α-cristobalite SiO2(101) surface with 4.9 single silanol groups per nm², band of the O-H stretch of weakly hydrogen-bonded OH bonded to Si (2 modes per cell) at the reacting site before the step O-H* + SiMe2(NMe2)2 → O-SiMe2(NMe2)* + HNMe2, simulation cell of 1.6 nm²; rev-vdW-DF2 (remark: not checked against measurements); infrared intensity (per cell, field normal to the surface) 33 km/mol
Si(001)-2×1 surface without adsorbates, band of the rock of GeH3 bonded to Ge (2 modes per cell) at the reacting site after the step GeH4(g) → GeH3* + H* (at neighbouring atoms of two dimers in one row (bare Si and bare Ge)), simulation cell of 2.4 nm²; r²SCAN+rVV10 (remark: not checked against measurements; this method's intensities are noisy on Si and Ge, and weak ones by twofold or more; the product may have lower forms); infrared intensity (per cell, field normal to the surface) 0.9 km/mol